DFT results

Crystal	Space group	System	Functional	Remark	Result
Hf5ZrTi2N4	P1	neutral Hf vacancy (site 4 of 4), 36-atom cell	vdW-DF3-opt1	-	density of states within about 0.4 eV of the Fermi level 0.555 states/eV per atom
Ru2IrCo3	Amm2, No. 38	substitutional indium on the ruthenium site (In_Ru) (site 1 of 2), 1 in 12	DFT-r2SCAN	-	lattice constant a 4.183 Å; lattice constant b 2.670 Å; lattice constant c 13.43 Å; mean distance from the doped site to its 12 nearest neighbours 2.664 Å; change in volume per atom 1.258 %
RbCrC2O6	R-3, No. 148	-	TASK	-	largest spin moment on one atom 3.076 μB
SmCoIn5	P4/mmm, No. 123	neutral indium monovacancy (V_In) (12-fold site), 28-atom cell	DFT-PBEsol	not the ground state	mean outward shift of the defect site's first shell of neighbours -0.035 Å; largest shift of a host atom 0.051 Å
CaBi2O4	Fdd2	(010) surface, 8.9 Å film	BEEF-vdW	-	ionization potential 5.14 eV
Mn5Al8	R3m, No. 160	substitutional arsenic on the aluminum site (As_Al) (next to 9 Al and 3 Mn), 1 in 16	PBEsol+DMFT	-	largest lasting moment of a d shell in the paramagnet 0.778 μB; largest instantaneous moment of a d shell 2.105 μB
CaY2O4	Cmcm, No. 63	-	DFT-HSE06	-	lattice constant a 3.296 Å; lattice constant b 10.97 Å; lattice constant c 10.88 Å
HfIrGe	P63mc, No. 186	-	DFT (LDA)	-	density of states within about 0.4 eV of the Fermi level 0.594 states/eV per atom
Ti2Ir2CoCuAl2	P-4m2, No. 115	neutral copper monovacancy (V_Cu), 32-atom cell	DFT-r2SCAN	-	mean outward shift of the defect site's first shell of neighbours -0.061 Å; largest shift of a host atom 0.090 Å
Ca5SbP2	Fmmm, No. 69	substitutional tellurium on the phosphorus site (Te_P), 1 in 8	optB86b-vdW	-	density of states within about 0.4 eV of the Fermi level 0.291 states/eV per atom
Sc2Ir3Zn	P-3m1, No. 164	(10-10) facet, 11.5 Å film	optB86b-vdW	-	density of states within about 0.2 eV of the Fermi level 0.515 states/eV per atom
MgMo4Ir5	P4/mmm, No. 123	(110) facet, 5.9 Å film	DFT-HSE06	doubtful: it includes the strain energy of another functional's geometry	surface energy 3.24 J/m²